Relaxed structures from a DFT study of W on Al's site in AlN (P63mc)

They can include metastable forms and reference structures, such as a clean host or a free molecule. Learned potentials proposed many of the starting structures, and made any amorphous part.

A periodic cell (Al79N80W, charge -2, net moment 5 μB), relaxed in HSE06:
160
Lattice="-12.4285 0 0 6.2142 -5.3817 9.9579 -1.5536 13.4542 0" pbc="T T T"
Al -12.412 1.744 0.02
Al -9.338 1.743 0.017
Al -10.876 4.459 0
Al -10.91 9.903 0.012
Al -1.517 9.904 0.013
Al -9.374 12.568 0.015
Al -6.215 12.561 0.005
Al -3.056 12.569 0.016
W -12.427 12.558 0.262
N -7.746 -0.903 1.93
N -4.66 -0.894 1.906
N -1.575 -0.901 1.932
N -9.314 1.819 1.933
N -6.216 1.788 1.897
N -3.105 1.793 1.901
N -0.008 1.823 1.938
N -10.878 4.49 1.905
N -7.76 4.487 1.894
N -4.66 4.478 1.888
N -1.559 4.492 1.899
N -9.319 7.165 1.898
N -6.211 7.175 1.888
N -3.112 7.166 1.892
N -0.001 7.179 1.899
N -10.86 9.848 1.926
N -1.569 9.848 1.926
N -7.766 9.866 1.899
N -4.663 9.868 1.899
N -10.875 -0.895 2.367
Al -10.876 0.93 2.54
Al -7.778 0.89 2.498
Al -4.66 0.896 2.488
Al -1.545 0.893 2.501
Al -9.319 3.6 2.49
Al -6.215 3.579 2.472
Al -3.103 3.584 2.481
Al -0.006 3.603 2.5
Al -10.879 6.281 2.484
Al -7.763 6.277 2.473
Al -4.661 6.271 2.471
Al -1.554 6.283 2.481
Al -9.316 8.961 2.482
Al -6.213 8.972 2.472
Al -3.114 8.962 2.479
Al 0 8.98 2.496
Al -10.85 11.645 2.536
Al -1.58 11.646 2.537
Al -7.759 11.662 2.492
Al -4.669 11.663 2.493
N -6.203 -1.792 4.391
N -3.119 -1.791 4.392
N -7.768 0.898 4.404
N -4.659 0.896 4.393
N -1.555 0.9 4.409
N -9.322 3.603 4.39
N -6.213 3.578 4.365
N -3.102 3.586 4.38
N -0.006 3.609 4.407
N -7.766 6.276 4.367
N -4.659 6.27 4.365
N -1.552 6.279 4.379
N 1.549 6.28 4.382
N -9.316 8.961 4.375
N -6.213 8.971 4.368
N -3.113 8.96 4.373
N -0.001 8.966 4.401
N -9.273 -1.822 4.452
N -0.05 -1.821 4.453
N 1.553 0.957 4.458
Al 1.553 -0.896 4.887
Al -6.212 7.176 4.949
Al -7.752 -0.9 5
Al -4.661 -0.901 4.99
Al -1.57 -0.899 5.002
Al -9.314 1.813 5
Al -6.213 1.791 4.979
Al -3.108 1.796 4.986
Al -0.007 1.813 5.002
Al -7.761 4.482 4.958
Al -4.663 4.475 4.955
Al -1.561 4.495 4.988
Al 1.556 4.493 4.99
Al -9.322 7.175 4.959
Al -3.106 7.176 4.958
Al -0.001 7.174 4.985
Al -7.772 9.866 4.96
Al -4.656 9.867 4.96
Al -1.564 9.852 4.993
Al 1.563 9.852 4.994
N -6.23 -3.585 6.839
N -3.089 -3.584 6.839
N 1.554 -0.894 6.849
N -7.758 4.467 6.837
N -4.665 4.465 6.833
N -9.332 7.185 6.837
N -6.212 7.175 6.827
N -3.095 7.185 6.836
N 0.003 -3.598 6.888
N 3.105 -3.599 6.889
N -7.756 -0.895 6.898
N -4.66 -0.906 6.891
N -1.566 -0.891 6.9
N -6.209 1.786 6.876
N -3.112 1.796 6.886
N -0.011 1.808 6.901
N 3.119 1.805 6.898
N -1.563 4.492 6.889
N 1.56 4.491 6.891
N 0 7.169 6.884
Al 0.006 -1.792 7.445
Al 3.101 -1.793 7.446
Al 1.555 0.895 7.446
Al -7.773 6.274 7.419
Al -4.652 6.272 7.417
Al -6.214 8.978 7.42
Al -6.212 -1.814 7.49
Al -3.109 -1.813 7.49
Al -7.762 0.897 7.477
Al -4.661 0.889 7.476
Al -1.56 0.901 7.479
Al -6.212 3.588 7.46
Al -3.123 3.596 7.485
Al -0.002 3.603 7.48
Al 3.124 3.602 7.488
Al -1.567 6.291 7.487
Al 1.567 6.291 7.487
Al -3.112 8.964 7.465
Al 0 8.963 7.477
Al 3.113 8.964 7.466
N -4.661 -4.314 9.234
N -7.914 6.193 9.232
N -4.514 6.192 9.23
N -1.539 -4.475 9.357
N 1.554 -4.479 9.375
N 4.646 -4.474 9.359
N -6.229 -1.798 9.386
N -3.093 -1.797 9.386
N 0.005 -1.792 9.358
N 3.102 -1.791 9.359
N -4.661 0.881 9.374
N -1.551 0.899 9.375
N 1.552 0.896 9.358
N 4.661 0.893 9.374
N -6.213 3.563 9.352
N -3.115 3.572 9.381
N 0 3.602 9.376
N 3.113 3.579 9.383
N -1.55 6.297 9.382
N 1.549 6.3 9.382
Al -0.003 -3.589 9.948
Al -1.551 -0.902 9.949
Al 1.553 -0.897 9.941
Al 0.003 1.803 9.943
Al 3.107 1.796 9.948
Al 3.11 -3.587 9.95
Al 4.66 -0.903 9.953
Al -6.213 1.791 9.955
Al -3.112 1.791 9.957
Al -1.571 4.501 9.952
Al 1.57 4.504 9.952

A periodic cell (Al79N80W, charge -1, net moment 4 μB), relaxed in HSE06:
160
Lattice="-12.4285 0 0 6.2142 -5.3817 9.9579 -1.5536 13.4542 0" pbc="T T T"
Al -12.428 1.787 0.007
Al -9.322 1.786 0.016
Al -10.875 4.482 0.001
Al -7.763 4.494 0.018
Al -1.562 4.481 0.016
Al -6.215 7.184 0.005
Al -3.105 7.176 0.002
Al -10.877 9.868 0.001
Al -7.77 9.879 0.016
Al -4.655 9.868 0.005
Al -1.551 9.866 0
Al -12.427 12.557 0.001
N -6.469 1.954 1.747
N -2.952 1.832 1.841
N -6.162 12.397 1.839
N -10.875 -0.904 1.903
N -7.794 -0.915 1.878
N -1.532 -0.911 1.898
N -9.343 1.781 1.911
N 0.026 1.785 1.902
N -10.876 4.483 1.902
N -7.777 4.526 1.912
N -4.66 4.52 1.88
N -1.56 4.489 1.912
N -9.331 7.187 1.901
N -6.216 7.192 1.903
N -3.098 7.175 1.902
N 0.001 7.173 1.899
N -4.635 9.838 1.902
N -10.882 9.862 1.901
N -7.78 9.874 1.913
N -1.546 9.86 1.902
Al -10.871 0.893 2.496
Al -7.764 0.875 2.503
Al -1.524 0.887 2.49
W -4.841 0.989 2.493
Al -9.311 3.582 2.484
Al -6.2 3.612 2.503
Al -3.141 3.559 2.498
Al -0.008 3.581 2.483
Al -10.875 6.275 2.485
Al -7.774 6.299 2.49
Al -4.661 6.291 2.483
Al -1.551 6.271 2.488
Al -9.323 8.979 2.489
Al -6.217 8.988 2.486
Al -3.094 8.958 2.492
Al 0.003 8.963 2.488
Al -4.632 11.634 2.489
Al -10.877 11.654 2.486
Al -7.757 11.709 2.5
Al -1.545 11.652 2.492
N -9.318 -1.795 4.391
N -6.214 -1.802 4.408
N -3.1 -1.805 4.391
N 0.002 -1.796 4.395
N -7.788 0.902 4.414
N -1.543 0.898 4.394
N 1.551 0.897 4.397
N -9.325 3.592 4.391
N -6.229 3.605 4.413
N -3.101 3.595 4.406
N 0 3.587 4.389
N -7.771 6.29 4.392
N -4.662 6.278 4.386
N -1.548 6.282 4.391
N 1.551 6.28 4.39
N -9.327 8.971 4.393
N -6.214 8.97 4.388
N -3.101 8.965 4.395
N 0.001 8.97 4.391
N -4.63 0.878 4.572
Al -7.761 -0.891 4.983
Al -4.657 -0.922 5.008
Al -1.559 -0.893 4.977
Al 1.559 -0.894 4.973
Al -9.327 1.8 4.985
Al -6.211 1.793 4.979
Al -3.086 1.804 5.005
Al 0.002 1.795 4.981
Al -7.777 4.494 4.982
Al -4.663 4.479 4.982
Al -1.551 4.486 4.975
Al 1.551 4.483 4.972
Al -9.324 7.178 4.973
Al -6.214 7.177 4.974
Al -3.107 7.168 4.97
Al 0.001 7.179 4.98
Al -7.769 9.865 4.976
Al -4.66 9.863 4.974
Al -1.55 9.865 4.981
Al 1.552 9.869 4.981
N -6.214 -3.592 6.877
N -3.112 -3.588 6.87
N 0.001 -3.587 6.885
N 3.103 -3.589 6.885
N -7.766 -0.898 6.884
N -4.659 -0.919 6.913
N -1.561 -0.891 6.874
N 1.558 -0.889 6.868
N -6.226 1.8 6.897
N -3.091 1.805 6.909
N 0.001 1.798 6.883
N 3.103 1.799 6.887
N -7.774 4.491 6.885
N -4.661 4.484 6.884
N -1.549 4.488 6.877
N 1.552 4.483 6.873
N -9.319 7.174 6.868
N -6.214 7.176 6.875
N -3.11 7.167 6.865
N 0.002 7.182 6.884
Al -0.001 -1.775 7.443
Al -3.12 8.96 7.443
Al -6.218 -1.8 7.48
Al -3.102 -1.8 7.482
Al 3.107 -1.788 7.464
Al -7.77 0.898 7.472
Al -4.661 0.897 7.451
Al -1.55 0.9 7.48
Al 1.553 0.903 7.468
Al -6.218 3.589 7.469
Al -3.103 3.595 7.477
Al -0.001 3.592 7.472
Al 3.106 3.591 7.471
Al -7.767 6.281 7.467
Al -4.664 6.276 7.464
Al -1.556 6.278 7.461
Al 1.56 6.276 7.457
Al -6.215 8.97 7.468
Al 0 8.971 7.484
Al 3.111 8.965 7.459
N -1.582 -4.498 9.322
N 4.672 -4.497 9.346
N -0.004 -1.756 9.322
N 1.572 6.272 9.344
N -4.662 -4.487 9.366
N 1.542 -4.478 9.409
N -6.221 -1.799 9.38
N -3.099 -1.799 9.383
N 3.102 -1.785 9.353
N -4.66 0.895 9.366
N -1.552 0.905 9.376
N 1.553 0.91 9.365
N 4.658 0.893 9.374
N -6.214 3.588 9.372
N -3.106 3.597 9.376
N -0.001 3.598 9.373
N 3.111 3.588 9.369
N -7.763 6.277 9.367
N -4.667 6.275 9.36
N -1.56 6.28 9.351
Al -0.058 -3.55 9.871
Al 3.136 -3.579 9.949
Al 1.55 -0.889 9.948
Al 0.011 7.146 9.945
Al -3.112 7.176 9.947
Al -6.214 1.79 9.953
Al -3.11 1.799 9.956
Al 3.112 7.173 9.956

A periodic cell (Al79N80W, net moment 3 μB), relaxed in HSE06:
160
Lattice="-12.4285 0 0 6.2142 -5.3817 9.9579 -1.5536 13.4542 0" pbc="T T T"
Al -12.446 1.771 0.017
Al -7.755 4.501 0.002
Al -4.663 4.484 0.001
Al -1.557 4.483 0.002
Al -9.317 7.165 0.001
Al -6.211 7.182 0.001
Al -3.117 7.157 0.001
Al -4.659 9.876 -0.001
Al -9.3 12.55 0
Al -6.205 12.561 0.001
Al -3.089 12.586 0.015
W -12.601 12.659 0.002
N -7.76 -0.897 1.901
N -4.661 -0.893 1.901
N -1.566 -0.897 1.92
N -9.325 1.792 1.894
N -6.216 1.792 1.9
N -3.108 1.796 1.9
N -0.006 1.81 1.922
N -10.876 4.485 1.899
N -7.766 4.485 1.905
N -4.661 4.486 1.903
N -1.558 4.489 1.903
N -9.318 7.168 1.903
N -6.213 7.175 1.904
N -3.11 7.173 1.902
N -0.002 7.176 1.899
N -10.87 9.857 1.901
N -7.765 9.866 1.903
N -4.661 9.867 1.904
N -1.553 9.87 1.892
N -10.853 -0.908 2.01
Al -10.887 0.922 2.517
Al -7.768 0.895 2.49
Al -4.66 0.898 2.49
Al -1.556 0.9 2.498
Al -9.325 3.591 2.486
Al -6.212 3.584 2.486
Al -3.107 3.589 2.491
Al -0.005 3.6 2.496
Al -10.877 6.277 2.485
Al -7.764 6.278 2.493
Al -4.663 6.278 2.494
Al -1.555 6.28 2.49
Al -9.317 8.963 2.484
Al -6.213 8.968 2.491
Al -3.108 8.968 2.485
Al 0.001 8.969 2.489
Al -10.838 11.639 2.509
Al -7.761 11.663 2.487
Al -4.669 11.663 2.491
Al -1.579 11.658 2.516
N -9.312 -1.797 4.402
N -6.213 -1.789 4.385
N -3.109 -1.788 4.389
N -0.005 -1.798 4.405
N -7.77 0.897 4.39
N -4.66 0.897 4.391
N -1.554 0.901 4.397
N 1.552 0.904 4.407
N -9.328 3.584 4.383
N -6.211 3.582 4.383
N -3.107 3.589 4.391
N -0.002 3.595 4.397
N -7.765 6.277 4.4
N -4.664 6.28 4.398
N -1.554 6.28 4.39
N 1.55 6.278 4.383
N -9.323 8.97 4.38
N -6.212 8.968 4.399
N -3.102 8.969 4.381
N -0.001 8.97 4.387
Al -7.763 -0.896 4.986
Al -4.662 -0.897 4.981
Al -1.556 -0.892 4.983
Al 1.555 -0.898 4.977
Al -9.32 1.794 4.985
Al -6.214 1.79 4.978
Al -3.109 1.795 4.982
Al -0.004 1.802 4.987
Al -7.768 4.47 4.96
Al -4.661 4.48 4.977
Al -1.556 4.488 4.983
Al 1.553 4.488 4.981
Al -9.33 7.178 4.965
Al -6.213 7.175 4.988
Al -3.105 7.177 4.977
Al 0 7.175 4.979
Al -7.775 9.872 4.965
Al -4.649 9.874 4.962
Al -1.552 9.863 4.985
Al 1.553 9.863 4.979
N -6.224 -3.58 6.857
N -3.083 -3.572 6.852
N 0.003 -3.588 6.881
N 3.102 -3.586 6.872
N -7.767 -0.897 6.883
N -4.662 -0.901 6.883
N -1.548 -0.889 6.88
N 1.553 -0.897 6.878
N -6.214 1.786 6.878
N -3.108 1.792 6.881
N 0.001 1.8 6.884
N 3.106 1.787 6.881
N -7.771 4.454 6.851
N -4.663 4.477 6.873
N -1.555 4.486 6.883
N 1.556 4.489 6.882
N -9.332 7.18 6.857
N -6.22 7.179 6.92
N -3.103 7.18 6.873
N 0.001 7.176 6.878
Al -7.801 6.244 7.4
Al -6.202 9.016 7.401
Al -6.218 -1.795 7.479
Al -3.099 -1.783 7.464
Al 0.002 -1.793 7.467
Al 3.106 -1.794 7.467
Al -7.768 0.894 7.471
Al -4.66 0.894 7.47
Al -1.551 0.902 7.471
Al 1.551 0.894 7.468
Al -6.213 3.58 7.462
Al -3.107 3.585 7.472
Al 0.001 3.593 7.473
Al 3.101 3.577 7.465
Al -4.642 6.267 7.475
Al -1.551 6.281 7.471
Al 1.554 6.284 7.478
Al -3.102 8.971 7.464
Al 0.002 8.969 7.469
Al 3.101 8.973 7.456
N 4.631 -4.465 9.344
N -4.618 -4.309 9.282
N -7.892 6.153 9.28
N -1.544 -4.484 9.367
N 1.551 -4.482 9.368
N -6.227 -1.794 9.377
N -3.089 -1.76 9.365
N 0 -1.794 9.37
N 3.1 -1.787 9.368
N -4.659 0.891 9.37
N -1.545 0.903 9.37
N 1.546 0.89 9.369
N 4.658 0.895 9.371
N -6.209 3.574 9.365
N -3.094 3.568 9.371
N 0.004 3.592 9.372
N 3.087 3.556 9.366
N -4.574 6.226 9.352
N -1.533 6.279 9.37
N 1.556 6.29 9.377
Al 0.006 -3.587 9.957
Al 3.097 -3.579 9.954
Al -3.057 -3.535 9.953
Al -4.667 -0.904 9.955
Al -6.212 1.782 9.956
Al 4.642 4.413 9.951
Al -4.644 4.466 9.956
Al -1.55 4.485 9.956

A periodic cell (Al79N80W, charge +1, net moment 2 μB), relaxed in HSE06:
160
Lattice="-12.4285 0 0 6.2142 -5.3817 9.9579 -1.5536 13.4542 0" pbc="T T T"
Al -6.207 1.798 0.001
Al -3.115 1.8 0.001
Al -12.471 1.854 0.017
Al -9.28 1.852 0.017
Al -10.875 4.496 0
Al -7.756 4.498 0.009
Al -4.663 4.483 0.008
Al -1.564 4.5 0.002
Al -12.43 7.169 0
Al -9.31 7.161 0.007
Al -6.212 7.174 0.01
Al -3.12 7.161 0.008
Al -10.847 9.801 0.018
Al -1.583 9.802 0.017
Al -7.758 9.858 0.006
Al -4.67 9.859 0.006
Al -9.256 12.565 0.019
Al -6.214 12.559 0.004
Al -3.173 12.566 0.018
N -10.875 -0.897 1.854
N -7.763 -0.896 1.902
N -4.66 -0.896 1.902
N -1.558 -0.896 1.901
N -9.317 1.799 1.9
N -6.214 1.792 1.899
N -3.107 1.793 1.899
N -0.004 1.8 1.9
N -10.876 4.485 1.899
N -7.766 4.488 1.912
N -4.661 4.486 1.911
N -1.554 4.486 1.901
N -9.316 7.171 1.911
N -6.213 7.175 1.916
N -3.112 7.172 1.912
N -0.001 7.176 1.899
N -10.872 9.86 1.901
N -7.764 9.865 1.91
N -4.664 9.865 1.91
N -1.556 9.861 1.901
Al -10.876 0.908 2.481
Al -7.764 0.9 2.496
Al -4.66 0.898 2.493
Al -1.557 0.9 2.496
Al -9.323 3.596 2.495
Al -6.213 3.585 2.492
Al -3.105 3.587 2.491
Al -0.001 3.596 2.496
Al -10.876 6.278 2.489
Al -7.763 6.279 2.507
Al -4.664 6.277 2.506
Al -1.553 6.278 2.491
Al -9.316 8.965 2.495
Al -6.214 8.965 2.505
Al -3.112 8.966 2.496
Al 0 8.965 2.496
Al -10.867 11.655 2.483
Al -7.762 11.659 2.497
Al -4.666 11.66 2.497
Al -1.562 11.655 2.482
N -9.326 -1.791 4.378
N -6.215 -1.789 4.392
N -3.106 -1.79 4.392
N 0.004 -1.791 4.378
N -7.769 0.898 4.39
N -4.66 0.898 4.391
N -1.552 0.898 4.389
N 1.552 0.892 4.376
N -9.326 3.586 4.39
N -6.215 3.583 4.391
N -3.103 3.585 4.39
N 0 3.587 4.392
N -7.763 6.281 4.423
N -4.666 6.281 4.423
N -1.551 6.277 4.389
N 1.551 6.277 4.388
N -9.325 8.973 4.391
N -6.214 8.964 4.422
N -3.104 8.973 4.391
N 0 8.971 4.391
Al -7.772 -0.894 4.977
Al -4.66 -0.893 4.981
Al -1.549 -0.894 4.977
Al 1.553 -0.895 4.981
Al -9.325 1.79 4.977
Al -6.214 1.789 4.981
Al -3.105 1.791 4.98
Al 0.001 1.793 4.978
Al -7.77 4.47 4.973
Al -4.658 4.469 4.972
Al -1.552 4.483 4.98
Al 1.551 4.484 4.981
Al -9.334 7.18 4.972
Al -6.214 7.175 5.008
Al -3.095 7.18 4.972
Al 0 7.176 4.977
Al -7.778 9.875 4.973
Al -4.65 9.875 4.974
Al -1.55 9.871 4.978
Al 1.549 9.871 4.978
N -6.229 -3.574 6.871
N -3.092 -3.574 6.872
N 0.002 -3.584 6.879
N 3.105 -3.583 6.879
N -7.775 -0.893 6.876
N -4.66 -0.897 6.882
N -1.545 -0.894 6.876
N 1.552 -0.898 6.878
N -6.215 1.789 6.883
N -3.103 1.786 6.879
N 0.003 1.793 6.878
N 3.101 1.787 6.876
N -7.773 4.464 6.872
N -4.656 4.464 6.872
N -1.552 4.483 6.881
N 1.553 4.485 6.881
N -9.339 7.183 6.871
N -3.09 7.182 6.871
N 0 7.179 6.875
N -6.214 7.176 6.999
Al -7.824 6.245 7.417
Al -4.605 6.245 7.417
Al -6.214 9.036 7.418
Al -6.222 -1.777 7.463
Al -3.098 -1.777 7.465
Al 0.002 -1.791 7.471
Al 3.104 -1.79 7.47
Al -7.774 0.898 7.467
Al -4.658 0.898 7.469
Al -1.547 0.897 7.469
Al 1.55 0.893 7.472
Al -6.215 3.579 7.465
Al -3.096 3.573 7.467
Al 0.001 3.583 7.471
Al 3.095 3.573 7.467
Al -1.541 6.275 7.465
Al 1.541 6.276 7.465
Al -3.1 8.974 7.464
Al 0 8.971 7.465
Al 3.1 8.975 7.463
N -4.661 -4.346 9.337
N -7.885 6.211 9.336
N -4.545 6.21 9.337
N -1.558 -4.487 9.37
N 1.554 -4.486 9.367
N 4.664 -4.485 9.369
N -6.224 -1.765 9.364
N -3.096 -1.766 9.367
N 0 -1.795 9.374
N 3.105 -1.791 9.371
N -4.658 0.904 9.371
N -1.544 0.898 9.371
N 1.548 0.89 9.373
N 4.654 0.906 9.37
N -6.215 3.594 9.37
N -3.089 3.567 9.37
N 0.001 3.581 9.373
N 3.087 3.567 9.369
N -1.535 6.27 9.367
N 1.534 6.271 9.366
W -6.215 7.177 9.728

A periodic cell (Al79N80W, charge +2, net moment 1 μB), relaxed in HSE06:
160
Lattice="-12.4285 0 0 6.2142 -5.3817 9.9579 -1.5536 13.4542 0" pbc="T T T"
Al -6.205 1.801 0.001
Al -3.126 1.802 0.002
Al -12.508 1.861 0.024
Al -9.266 1.857 0.012
Al -10.879 4.498 0.003
Al -7.758 4.497 0.007
Al -4.664 4.486 0.009
Al -1.569 4.5 0.003
Al -12.434 7.16 0.001
Al -9.31 7.158 0.006
Al -6.212 7.173 0.011
Al -3.117 7.166 0.007
Al -10.857 9.765 0.025
Al -1.572 9.803 0.012
Al -7.756 9.853 0.007
Al -4.668 9.859 0.006
Al -9.239 12.576 0.013
Al -6.21 12.556 0
Al -3.169 12.575 0.013
N -10.862 -0.891 1.829
N -7.762 -0.897 1.89
N -4.657 -0.896 1.897
N -1.548 -0.895 1.893
N -9.32 1.798 1.889
N -6.216 1.791 1.897
N -3.107 1.792 1.898
N -0.002 1.796 1.901
N -10.877 4.484 1.899
N -7.767 4.486 1.908
N -4.661 4.485 1.911
N -1.555 4.485 1.901
N -9.318 7.172 1.909
N -6.213 7.176 1.919
N -3.109 7.176 1.91
N -0.001 7.177 1.899
N -10.873 9.863 1.902
N -7.765 9.865 1.909
N -4.66 9.868 1.909
N -1.55 9.869 1.893
Al -10.87 0.949 2.506
Al -7.761 0.902 2.498
Al -4.66 0.898 2.492
Al -1.561 0.902 2.501
Al -9.322 3.602 2.495
Al -6.213 3.586 2.491
Al -3.107 3.587 2.492
Al -0.004 3.602 2.5
Al -10.877 6.278 2.49
Al -7.765 6.278 2.502
Al -4.661 6.276 2.501
Al -1.553 6.277 2.492
Al -9.311 8.96 2.498
Al -6.212 8.967 2.501
Al -3.112 8.965 2.495
Al -0.001 8.96 2.501
Al -10.827 11.64 2.507
Al -1.584 11.642 2.497
Al -7.753 11.658 2.496
Al -4.666 11.66 2.495
N -9.328 -1.788 4.379
N -6.217 -1.788 4.39
N -3.103 -1.788 4.39
N 0.009 -1.788 4.376
N -7.772 0.897 4.387
N -4.661 0.897 4.389
N -1.551 0.897 4.39
N 1.553 0.89 4.378
N -9.326 3.583 4.389
N -6.215 3.582 4.391
N -3.103 3.583 4.391
N 0.001 3.585 4.392
N -7.766 6.28 4.418
N -4.661 6.279 4.42
N -1.551 6.276 4.391
N 1.551 6.277 4.389
N -9.326 8.974 4.393
N -6.214 8.971 4.418
N -3.101 8.975 4.393
N -0.001 8.971 4.391
Al -7.769 -0.891 4.984
Al -4.66 -0.892 4.98
Al -1.55 -0.891 4.982
Al 1.553 -0.894 4.993
Al -9.321 1.792 4.984
Al -6.213 1.788 4.98
Al -3.107 1.791 4.98
Al -0.003 1.795 4.985
Al -7.77 4.469 4.969
Al -4.657 4.467 4.968
Al -1.552 4.481 4.979
Al 1.551 4.483 4.98
Al -9.335 7.18 4.969
Al -6.213 7.176 4.977
Al -3.092 7.179 4.968
Al 0 7.174 4.977
Al -7.779 9.878 4.971
Al -4.649 9.878 4.97
Al -1.548 9.87 4.982
Al 1.548 9.867 4.982
N -6.226 -3.577 6.878
N -3.098 -3.578 6.879
N 0.001 -3.583 6.88
N 3.103 -3.582 6.879
N -7.776 -0.895 6.878
N -4.662 -0.897 6.88
N -1.547 -0.896 6.878
N 1.552 -0.897 6.881
N -6.216 1.788 6.88
N -3.104 1.786 6.88
N 0.003 1.792 6.88
N 3.101 1.789 6.879
N -7.771 4.469 6.875
N -4.657 4.468 6.88
N -1.552 4.481 6.881
N 1.553 4.484 6.88
N -9.333 7.183 6.874
N -3.094 7.179 6.879
N 0.001 7.178 6.877
N -6.209 7.178 6.956
Al -7.807 6.255 7.384
Al -4.62 6.252 7.373
Al -6.217 9.019 7.377
Al -6.222 -1.775 7.463
Al -3.102 -1.774 7.461
Al 0.001 -1.79 7.474
Al 3.102 -1.79 7.474
Al -7.774 0.898 7.468
Al -4.659 0.897 7.468
Al -1.548 0.897 7.47
Al 1.55 0.895 7.477
Al -6.216 3.573 7.459
Al -3.094 3.571 7.464
Al 0.002 3.582 7.47
Al 3.095 3.576 7.463
Al -1.538 6.27 7.459
Al 1.543 6.274 7.46
Al -3.098 8.976 7.456
Al -0.001 8.971 7.464
Al 3.094 8.977 7.46
N -7.803 6.262 9.329
N -1.565 -4.491 9.364
N 1.548 -4.49 9.366
N 4.654 -4.484 9.366
N -4.695 -4.417 9.359
N -6.224 -1.772 9.365
N -3.107 -1.775 9.364
N -0.003 -1.795 9.374
N 3.103 -1.792 9.373
N -4.66 0.903 9.37
N -1.546 0.897 9.372
N 1.55 0.894 9.376
N 4.653 0.904 9.369
N -6.218 3.587 9.367
N -3.092 3.572 9.37
N 0.003 3.582 9.373
N 3.098 3.582 9.367
N -4.616 6.218 9.364
N -1.542 6.267 9.363
N 1.549 6.271 9.363
W -6.173 7.196 9.824

A periodic cell (Al79N80W, charge +3), relaxed in HSE06:
160
Lattice="-12.4285 0 0 6.2142 -5.3817 9.9579 -1.5536 13.4542 0" pbc="T T T"
Al -6.194 1.807 0.002
Al -3.126 1.808 0.002
Al -12.511 1.861 0.018
Al -9.238 1.86 0.018
Al -10.874 4.498 0.003
Al -7.756 4.499 0.006
Al -4.662 4.488 0.01
Al -1.564 4.498 0.001
Al -12.428 7.153 -0.001
Al -9.311 7.162 0.003
Al -6.213 7.174 0.013
Al -3.117 7.161 0.006
Al -10.86 9.763 0.016
Al -1.568 9.762 0.017
Al -7.757 9.856 0.006
Al -4.671 9.857 0.007
Al -9.227 12.596 0.016
Al -3.201 12.597 0.017
N -10.874 -0.897 1.801
N -7.769 -0.895 1.889
N -4.66 -0.895 1.893
N -1.551 -0.895 1.889
N -9.321 1.792 1.889
N -6.216 1.79 1.897
N -3.103 1.791 1.896
N 0 1.793 1.888
N -10.875 4.482 1.899
N -7.767 4.484 1.907
N -4.659 4.483 1.911
N -1.553 4.484 1.897
N -9.32 7.174 1.905
N -6.213 7.176 1.922
N -3.107 7.174 1.907
N 0.001 7.179 1.896
N -10.876 9.867 1.89
N -7.768 9.869 1.907
N -4.659 9.869 1.908
N -1.551 9.867 1.89
Al -7.756 0.905 2.506
Al -4.659 0.9 2.493
Al -1.564 0.906 2.506
Al -10.875 0.994 2.526
Al -9.319 3.607 2.497
Al -6.211 3.587 2.491
Al -3.105 3.588 2.491
Al -0.005 3.608 2.498
Al -10.876 6.277 2.49
Al -7.767 6.277 2.496
Al -4.659 6.273 2.497
Al -1.552 6.276 2.49
Al -9.308 8.956 2.495
Al -6.213 8.969 2.497
Al -3.12 8.956 2.496
Al 0.001 8.955 2.504
Al -10.793 11.614 2.525
Al -1.635 11.614 2.525
Al -7.75 11.658 2.496
Al -4.677 11.658 2.497
N -9.33 -1.787 4.378
N -6.218 -1.786 4.389
N -3.101 -1.786 4.389
N 0.009 -1.787 4.379
N -7.771 0.897 4.39
N -4.659 0.897 4.388
N -1.549 0.896 4.389
N 1.553 0.888 4.378
N -9.326 3.58 4.39
N -6.215 3.582 4.393
N -3.102 3.583 4.39
N 0.002 3.581 4.388
N -7.772 6.277 4.415
N -4.657 6.278 4.416
N -1.549 6.276 4.389
N 1.55 6.276 4.389
N -9.328 8.976 4.391
N -6.214 8.976 4.414
N -3.099 8.976 4.392
N 0.001 8.973 4.39
Al -6.214 7.175 4.946
Al -7.765 -0.888 4.989
Al -4.659 -0.89 4.98
Al -1.555 -0.887 4.99
Al 1.553 -0.894 5
Al -9.318 1.793 4.99
Al -6.21 1.788 4.98
Al -3.106 1.792 4.981
Al -0.006 1.797 4.992
Al -7.77 4.466 4.965
Al -4.656 4.466 4.962
Al -1.551 4.481 4.977
Al 1.55 4.482 4.979
Al -9.338 7.18 4.963
Al -3.089 7.179 4.963
Al 0 7.172 4.977
Al -7.78 9.879 4.966
Al -4.647 9.879 4.966
Al -1.546 9.865 4.988
Al 1.547 9.865 4.988
N -6.223 -3.58 6.88
N -3.098 -3.58 6.881
N 0.004 -3.581 6.881
N 3.104 -3.581 6.88
N -7.773 -0.897 6.88
N -4.659 -0.898 6.878
N -1.547 -0.896 6.881
N 1.553 -0.896 6.882
N -6.215 1.788 6.88
N -3.103 1.788 6.88
N 0.004 1.791 6.882
N 3.103 1.788 6.881
N -7.771 4.473 6.882
N -4.658 4.473 6.881
N -1.55 4.482 6.879
N 1.553 4.483 6.879
N -9.331 7.182 6.88
N -6.214 7.176 6.913
N -3.097 7.181 6.88
N 0.001 7.179 6.878
Al -7.796 6.262 7.333
Al -4.632 6.261 7.332
Al -6.214 9.003 7.335
Al -6.217 -1.775 7.459
Al -3.102 -1.775 7.46
Al 0.003 -1.788 7.478
Al 3.104 -1.788 7.476
Al -7.772 0.897 7.468
Al -4.657 0.897 7.465
Al -1.548 0.898 7.472
Al 1.55 0.896 7.48
Al -6.214 3.571 7.452
Al -3.092 3.574 7.458
Al 0.001 3.582 7.47
Al 3.092 3.575 7.461
Al -1.54 6.27 7.454
Al 1.541 6.271 7.455
Al -3.093 8.978 7.454
Al 0 8.971 7.465
Al 3.094 8.979 7.454
N -4.66 -4.493 9.361
N -1.552 -4.484 9.363
N 1.554 -4.49 9.366
N 4.66 -4.483 9.362
N -6.212 -1.783 9.361
N -3.107 -1.783 9.364
N 0 -1.792 9.375
N 3.106 -1.791 9.372
N -4.657 0.901 9.368
N -1.548 0.899 9.373
N 1.549 0.896 9.378
N 4.657 0.903 9.369
N -6.214 3.589 9.363
N -3.098 3.585 9.365
N 0.001 3.584 9.374
N 3.098 3.585 9.367
N -7.76 6.284 9.361
N -4.668 6.285 9.361
N -1.55 6.269 9.361
N 1.551 6.269 9.361
W -6.214 7.176 9.896
Al 0 7.176 9.955
